Simulation summary

compound & system & method & remark & result \\
\hline
amorphous In-Ga-Zn oxide (In:Ga:Zn = 1:3:2) & Zn atom (bonded to 4 O at 1.89 to 2.11 Å), defect-free, quenched sample 8 & HSE06 on r2SCAN geometries & such values missed their lab check; a learned potential made the glass & C_Q(⁶⁷Zn) -23.7 MHz \\
exchange reaction SiH2Br2(g) + BH3(g) → SiH3Br(g) + BH2Br(g) & - & ωB97X-D3(BJ) & - & bond length r(Si–Br) (reactant 1, reacting bond) 2.20 angstrom; Mayer bond order (MBO) of the reactive Si–Br bond in the first reactant 1.18; q_Hirshfeld(Si) in the first reactant 0.30 e; B–H bond length (reacting bond, second reactant) 1.20 angstrom; B–H Mayer bond order in the second reactant (reacting bond) 0.98; net atomic charge of B in the second reactant from Hirshfeld analysis 0.18 e \\
reactant complex of the gas-phase protolysis Rh(EtCp)(cod) + HCl → Rh(cod)Cl + EtCpH & singlet; EtCpH: 1-ethylcyclopentadiene, cod: 1,5-cyclooctadiene & r2SCAN-D4//ωB97X-D3(BJ) & not checked against measurements & enthalpy minus the summed enthalpies of the isolated reactants, all at 298 K -30.9 kJ mol⁻¹ \\
m-zirconium(IV) oxide & N_{O}-C_{O}, charge 0, spin 1/2, on the O site with 4 Zr at a mean 2.21 Å and the O site with 3 Zr at a mean 2.09 Å, about C1 symmetry, nucleus: Zr with 5 O at 2.03 to 2.46 Å, 1 C at 2.13 Å and 1 N at 2.15 Å, 2.15 Å from the atom with the most spin & HSE & this charge is never the stable one & CQ(⁹¹Zr) -57.0 MHz; EFG asymmetry parameter η 0.33; spin density integrated over the atom's Voronoi cell 0.013 electrons; net s-electron spin within the atom's projector augmented-wave sphere -0.001 electrons; d contribution to the site's PAW-sphere spin magnetisation 0.006 electrons; atomic f spin population ρf (PAW sphere) 0.001 electrons \\
reaction HI* → H* + I* on Si-terminated MnP-type RhSi(011) (axes b < a < c) precovered with 8.8 I per nm² & in-plane cell area 1.58 nm² & rev-vdW-DF2 & this method missed its lab check on clean surfaces' barriers; the layer rearranges into a higher form than its reference, and a lower one may exist; the barrier may be too high, as the path starts above the reactants' lowest state; the barrier may be too low, as DFT didn't follow the whole path & reverse activation barrier from the separately adsorbed products 1.00 eV \\
rearranged form of bare monoclinic HfO2(001), then modified (O replaced by 2 F: 11.4 per nm²) & recoil ejection of HfF4 from the surface, kick along the outward normal to the group HfF4 as a whole with ligands that it shared with its neighbours, which has 2 Hf-O, 1 Hf-F and 4 F-Hf bonds to the surface and whose Hf lies 1.22 Å below the highest atom, 1.06 nm² cell at 0 K, one trajectory after a recoil of 19.1 eV & r2SCAN molecular dynamics & may be off, as the trajectory didn't conserve energy well & potential energy change at 363.11 fs 13.84 eV; potential energy change at 410.8 fs 13.24 eV; potential energy change at 456.25 fs 14.74 eV \\
amorphous Ga-Zn oxide (Ga:Zn = 2:1) & O atom (bonded to 2 Ga and 1 Zn; 2.78 Å from the defect) at an O vacancy holding one H (charge +1; as H on metal; the missing O was bonded to 2 Ga and 1 Zn; nearest metals Ga at 1.7 Å, Zn at 2.0 Å, Ga at 2.5 Å, Zn at 2.9 Å and Ga at 3.1 Å) & LAK on r2SCAN geometries & such values missed their lab check; a learned potential made the glass; includes a lasting rearrangement of the glass & oxygen-17 quadrupolar coupling C_Q 4.87 MHz \\
HfF4 (100) surface & top Hf atom (originally bonded to 6 F) carrying 2 dmae (the surface has 2 F fewer; dmae = 2-dimethylaminoethoxide), surface area of 1.52 nm² per cell & r2SCAN+rVV10 & a state may be metastable & net Bader charge on the Hf atom 2.79 e; combined Bader charge of the ligands -1.03 e; outward movement of the Hf atom 0.14 angstrom; minimum Hf-surface bond length 2.08 angstrom; number of bonds anchoring the hafnium atom to the surface that remain 4 \\
O vacancy near the interface of amorphous Al2O3 on monolayer WSe2 & z = 5.5 Å into a-Al2O3 (z = 0 at interface 2), bonding neighbors: 3 Al & HSE06+D3(BJ) & one site in one model; one charge is only metastable; includes a wider rearrangement of the stack; an unsure charge correction; a lower structure may be missing; this method missed its lab check; includes rebonding & mass-weighted displacement ΔQ between charge states +2 and +1 18.3 amu^½ Å \\
zinc-blende gallium monoarsenide & Au_{i}, total magnetic moment 1 μB for q = 0 and 0 μB for q = -1, metastable configuration at q = -1 & r²SCAN & one charge is never the lowest (negative U); such energies were too low in their lab check & vertical photoionization energy for electron emission from charge state -1 0.39 eV; vertical emission energy for radiative hole capture at charge state -1 0.57 eV \\
amorphous ternary oxide containing indium and zinc in a mole ratio of 2 to 1 & O atom (bonded to 4 In at 2.08 to 2.31 Å), quenched sample no. 8, free of defects & HSE06 on r2SCAN geometries & such values missed their lab check; a learned potential made the glass & oxygen-17 quadrupolar coupling C_Q -3.14 MHz \\
bare Co(0001) & reaction OH* → O* + H* (ligand's decomposition on a metal; following H2O → OH* + H), 0.84 nm² cell & r2SCAN+rVV10 & - & q_Bader of the reacting O atom at the TS -1.00 e; q_Bader of the reacting H atom at the TS 0.10 e \\